Computed values

AlCl3/α-cristobalite SiO2(101) with 4.9 Cl nm⁻² (non-dissociative adsorption, θ = 0.61 nm⁻²) was studied in r2SCAN+rVV10, where its shortest bond from adsorbate Al to surface Cl equals 2.47 Å and its largest change in Al-Cl bond length on adsorption equals 0.032 Å.

Within r2SCAN+rVV10, AlCl3 adsorbed on Ge(100)-(2×1), with one Cl on each dimer atom (coverage 0.78 per nm², intact) is found to have a shortest bond from adsorbate Al to surface Cl of 2.53 Å and a largest change in Al-Cl bond length on adsorption of 0.073 Å.